First-principles data

Task: estimate the DFT-r2SCAN result for Ta on Zn's site in zinc-blende ZnS [F-43m] (remark: the spin is unsure).
Answer: local moment on the Ta atom (charge 0, in its PAW sphere) 1.65 μB